Crystal, Space group, Theory, Result
HfTaCo2, "Cmcm, #63", DFT (r2SCAN), net magnetic moment μ 0.7 Bohr magnetons per atom
PaRuP, "P-6m2, #187", DFT (r2SCAN), "Pa 6d orbital occupancy per atom 3.0; protactinium 6d band centre (filled states only, Fermi level at zero) -3.09 eV; Pa 5f orbital occupancy per atom 1.7; protactinium 5f band centre (filled states only, Fermi level at zero) -1.30 eV; Ru 4d orbital occupancy per atom 7.3; ruthenium 4d band centre (filled states only, Fermi level at zero) -2.41 eV"
MnCo2, "Cmcm, #63", DFT (r2SCAN), saturation magnetic polarisation Js 2.33 T; DOS spin polarization at EF -34 %
AgPbAsS3, "P21/c, #14", DFT (r2SCAN), band gap pressure coefficient 12.4 meV/GPa; computed ∂Eg/∂(ln V) -0.38 eV; computed direct-gap volume deformation potential aV -0.49 eV; hydrostatic bulk modulus 30.8 GPa
HfFeSi, "Pnma, #62", DFT (r2SCAN), EFG tensor eigenvalue Vzz for Hf -5.99 ×10²¹ V/m²; quadrupole asymmetry parameter for hafnium 0.24; absolute value of eQV_zz/h at the hafnium nucleus 488 MHz; highest Hf NQR frequency 104 MHz; EFG tensor eigenvalue Vzz for Fe 2.33 ×10²¹ V/m²; quadrupole asymmetry parameter for iron 0.18
La2PdPt4Zn3, "P-4m2, #115", DFT (r2SCAN), avg. Bader charge (La) 1.68 e; avg. Bader charge (Pd) -0.34 e; avg. Bader charge (Pt) -1.01 e; avg. Bader charge (Zn) 0.34 e
RbNa3Be4Cl12, "R32, #155", r2SCAN+rVV10, E_hull 68 meV atom⁻¹; cohesion energy 3.63 eV atom⁻¹; calculated density 1.96 g cm⁻³
Na5IO4Cl2, "Amm2, #38", DFT (r2SCAN), EFG tensor eigenvalue Vzz for I -48.4 ×10²¹ V/m²; quadrupole asymmetry parameter for iodine 0.14; absolute value of eQV_zz/h at the iodine nucleus 806 MHz; highest I NQR frequency 241 MHz; EFG tensor eigenvalue Vzz for Cl -2.42 ×10²¹ V/m²; quadrupole asymmetry parameter for chlorine 0.63
Pt2RhO6, "C2/m, #12", r2SCAN+rVV10, "unsigned on-site spin magnetic moment (Rh, w/ SOC) 0.31 Bohr magnetons"
KScGeCl6, "P-31c, #163", r2SCAN+rVV10 shifted to the HSE06 gap, ordinary refractive index at 589 nm 1.94; refractive index at 589 nm for light polarized along c 1.84
TlAg2RhF6, "R-3, #148", r2SCAN shifted to the HSE06 gap, ordinary refractive index at 589 nm 1.88; refractive index at 589 nm for light polarized along c 1.90
YTaCo2, "P4/mmm, #123", DFT (r2SCAN), interband contribution to ε2 at 0.5 eV 45; interband contribution to ε2 at 0.75 eV 25; interband contribution to ε2 at 1 eV 16; interband contribution to ε2 at 1.25 eV 14; interband contribution to ε2 at 1.5 eV 16; interband contribution to ε2 at 2 eV 22